First-principles data

According to r2SCAN, AlTa4S8 (P6_3/mmc) has a magnetic moment per atom of 0.00 μB/atom.
According to r2SCAN+rVV10, KTaAs2 (I-4m2) (NM calculation) has a density of 5.60 g/cm³, a crystal binding energy relative to isolated atoms of 4.16 eV per atom and a DOS(EF) of 0.141 per eV per atom.
At the r2SCAN level, BaCaNi3Ge2 (Pmma) shows a density of 5.91 g/cm³, an energy above the lowest-energy combination of other phases of 45 meV/atom, a crystal binding energy relative to isolated atoms of 4.13 eV per atom and a DOS(EF) of 0.54 per eV per atom.
At the G₀W₀@r2SCAN level, BPS4 (P21) shows a calculated smallest vertical QP gap minus fundamental QP gap (G₀W₀ without e–h interaction) of 0.11 eV.
According to r2SCAN+rVV10, a (211)-oriented LiAuIn2 surface (Fm-3m) has a γ_surf of 0.58 J/m2.
At the r2SCAN level, MgCu2AlSi3AsP8 (P-4) shows a formation energy of -0.31 eV per atom.
According to r2SCAN, Mo2SiSe4S2 (P2_1/c) has a volume per atom of 25.1 Å³ per atom.
According to r2SCAN, BaCuAl (P2_13) has a modulus of rigidity of 19 GPa and a tensile modulus of 50 GPa.
According to r2SCAN, LuHf2IrGeAs (Pmmn) has a volume per atom of 19.8 Å³ per atom.
According to RPBE, the (001) surface of CaZr2C2O (P4/nmm) (slab: large) has an Ead of H using RPBE of 0.49 eV.
According to HSE06, Cu2ZnGeTeS3 (Cm) has a volume per atom of 20.8 Å³ per atom.
According to r2SCAN+U ΔSCF, scaled to measurement, NaLi2Gd2AlSi2O8F4 (Ibca) has an est. first 4f-to-5d transition energy of Ce(III) in absorption of 2.84 eV.
According to HSE06, Rb4SrGd2ThO8 (C2/m) has a calculated bandgap energy of 4.89 eV.
At the r2SCAN level, a (112)-oriented Ti2TcFe surface (P4/mmm) shows a γ_surf of 2.68 J/m2.
According to r2SCAN+D4, HgScIO6 (P-31c) has a modulus of rigidity of 24 GPa and a tensile modulus of 67 GPa.
At the r2SCAN+rVV10 level, Rb2TlAs2Cl9 (P-3m1) shows a magnetic moment per atom of 0.00 μB/atom.